{"formula": "ordered Hf₀.₅Zr₀.₅As₀.₅P₀.₅", "sg": "#186", "xc": "vdW-DF3-opt1", "remark": "doubtful: it includes the strain energy of another functional's geometry", "formation enthalpy [eV/atom]": -1.34}
{"formula": "InGa₅BSb₇", "sg": "#160", "xc": "GGA-PBEsol", "formation enthalpy [eV/atom]": 0.05}
{"formula": "ordered Cs₂Sr₂As₀.₅P₀.₅Bi", "sg": "#107", "xc": "r2SCAN+D3(BJ)+SOC", "formation enthalpy [eV/atom]": -0.92}
{"formula": "La₂ZrTaGe₂", "sg": "#71", "xc": "r2SCAN meta-GGA", "formation enthalpy [eV/atom]": -0.62}
{"formula": "CaMgSeS", "sg": "Amm2", "xc": "TM", "formation enthalpy [eV/atom]": -1.69}
{"formula": "KClF₂", "sg": "#166", "xc": "GGA-PBEsol", "formation enthalpy [eV/atom]": -1.73}
{"formula": "H-phase Ti₂AlC", "xc": "DFT-LDA", "formation enthalpy [eV/atom]": -0.76}
{"formula": "Au₂HgSiS₂Se₂", "sg": "#5", "xc": "PBEsol+D3(BJ)", "remark": "doubtful: it includes the strain energy of another functional's geometry", "formation enthalpy [eV/atom]": -0.14}